When MgCe₂Cu₂ [P4/mbm] is calculated with r²SCAN+SOC, the net magnetic moment is 0.40 μB/atom.
We ran HSE06 on pyrite-type PdN₂ and found that its computed gap between filled and empty levels is 0.170 eV.
We ran PBEsol on the (10-10) surface of SmOs2 [P63/mmc] (4.6 Å film) and found that its work function is 2.90 eV.
When Br_Se (site 2 of 5) in Cd₄Zn₂Se₅Te [P3m1] (1 of 15 replaced) is calculated with HSE06, the substitution energy is 1.06 eV.